According to DFT (PBEsol), HfTiN (Cmmm) (-1.5% biaxial strain in the (001) plane) has a volume of 13.2 A^3/atom.
According to PBE+D3(BJ), Cu₃Sn (#59) has a density of electronic states g(E) within roughly 0.2 eV on either side of the Fermi level of 0.279 states/eV per atom.